thallium tin triiodide (TlSnI3) (R-3) was studied in HSE06, where its lowest Γ-point phonon frequency excluding acoustic modes (imaginary reported as negative) equals 17.80 cm^-1.
PbBi2S4 (R-3m) was studied in HSE06, where its computed smallest valence-to-conduction band gap at the same k-point equals 1.343 eV.
Within r2SCAN+D3(BJ), ordered Cd0.25Hg0.25Zn0.5S (R3m) (uniaxial strain ε = -1.5% along [11-20]) is found to have an average volume per atom of 22.0 Å3/atom.
Within SCAN0, TiO2(B) (C2/m) (+0.5% uniaxial strain along [010]) is found to have a computed band gap of 5.43 eV. As measured, TiO2 (TiO2 (B), C2/m) has a band gap of 3.0 eV (n-type).
Within PET-MAD-S 1.6 (machine-learned potential), Sr2AuZn (Amm2) (remark: without LO-TO splitting) is found to have an ω_max(Γ) of 136 cm^-1.
ordered Ga0.8Al0.2Sb0.8As0.2 (I-4m2) was studied in MACE-MPA-0 (machine-learned potential), where its average volume per atom equals 28.6 Å3/atom.
Al3NP2 (Imm2) was studied in PBEsol, where its shear sound speed (polycrystalline) equals 4.663 km s⁻¹ and its elastic Debye temperature θD equals 608.2 K.
Within HSE06, Sc2HfRu2 (P-3m1) is found to have a computed band gap of 0.00 eV.
TaPSe (Immm) was studied in SevenNet-0 (machine-learned potential), where its heat of formation equals -0.71 eV/atom.
Hf4SnPbAs6 (I-42m) (-0.8% biaxial strain in the (100) plane) was studied in SevenNet-l3i5 (machine-learned potential) (remark: without LO-TO splitting), where its ω_max(Γ) equals 227 cm^-1.
ordered YInSe2.5S0.5 (Cm) was studied in r2SCAN+D3(BJ), where its D_calc equals 4.926 g/cc, its nearest-neighbor distance averaged over all atoms equals 2.636 Å, its unit-cell parameter a equals 20.46 Å, its unit-cell parameter b equals 4.115 Å, its lattice constant c equals 7.123 Å and its conventional unit cell angle β equals 110.3 deg.
Within r2SCAN, Pb2TiNbO6 (P4/mmm) (+2% biaxial strain in the (001) plane, other dimensions held) is found to have a near-Fermi-level density of states (DOS, window half-width ≈ 0.2 eV) of 0.261 states/eV per atom, a strain energy per atom of 13.73 meV per atom and a mean in-plane stress σ∥ (positive = tensile) of 8.094 GPa.
Within PBEsol, LiNbO3-type magnesium metasilicate is found to have a static k value of 12.9. When MgSiO3 (enstatite, Pbca) is measured, the static permittivity is 8.23.
Within PBEsol, Cu3AlNi2 (P3m1) (at the lattice parameters of Ru3AlNi2) (remark: without LO-TO splitting) is found to have an ω_max(Γ) of 328 cm^-1.
Within r2SCAN, InGa2P2As (P1) is found to have a heat of formation of -0.44 eV/atom.
ZrTiPt2Si2 (P-4m2) was studied in r2SCAN, where its lowest Γ-point phonon frequency excluding acoustic modes (imaginary reported as negative) equals 105.3 cm^-1, its one-third of the trace of the high-frequency dielectric tensor equals 15.76 and its directionally averaged long-wavelength refractive index equals 3.970.